## Hf₂RuN (space group Immm, No. 71)
PET-OMat-S (machine-learned potential) results
E_form: -0.63 eV/atom

## BiAlF₆ (space group R-3, No. 148), at 12 GPa
HSE06 hybrid DFT results
cell volume per atom: 11.4 Å^3/atom

## MgIn2SiO6 (space group R3)
DFT (PBEsol) results
remark: without LO-TO splitting
highest optical phonon frequency at Γ: 691 cm^-1

## ZrAu₂Zn (space group P4/mmm, No. 123)
DFT (PBEsol) results
bulk resistivity at room temperature: 15.1 μΩ cm

## PtCo₂NiGe₂ (space group Pmm2, No. 25)
vdW-DF-cx results
net magnetization: 0.19 Bohr magnetons per atom

## Sc₂MoAl₂Ga (space group C2/m, No. 12), +5.4% shear strain between [010] and [100]
AM05 results
calculated energy band gap: 0.00 eV

## CoInO4 (space group P21/c)
r2SCAN meta-GGA results
D_calc: 6.216 g/cm^3
average nearest-neighbor distance: 1.874 Å
cell parameter a: 5.434 Å
b-axis length: 4.689 Å
c: 5.249 Å
interaxial angle β in the conventional cell: 108.2 degrees

## RhCd (space group P2₁3, No. 198)
MS-B86bl results
density of states within about 0.2 eV of the Fermi energy: 0.931 states/eV per atom